LiBF4 (space group I41/a)
functional: DFT-r2SCAN
computed minimum direct band gap: 9.76 eV

SmAu2Ge2 (space group P21/m)
functional: DFT-r2SCAN
crystallographic density Dx: 11.26 g/cc
D(EF): 0.27 per eV per atom

WMo3O12 (space group Pm)
functional: DFT-r2SCAN
atomic volume: 13.8 Å^3/atom

LiLuW2O8 (space group Cmm2), NSP calculation
functional: DFT-r2SCAN
crystallographic density Dx: 7.94 g/cc
cohesive energy (E_coh): 6.35 eV per atom

K2VCl6 (space group I4/mmm)
functional: r2SCAN+U
E_f: -1.74 eV per atom

Li2AuF5 (space group C2/c)
functional: DFT-r2SCAN
crystallographic density Dx: 4.42 g/cc
energy relative to competing phases: 84 meV per atom
cohesive energy (E_coh): 3.52 eV per atom

CeFe2Si2 (space group I4/mmm)
functional: DFT-r2SCAN
modulus of elasticity in shear: 69.4 GPa
Young's modulus E: 167 GPa

Th2HfTe7 (space group P21/m)
functional: r2SCAN+rVV10
atomic volume: 35.8 Å^3/atom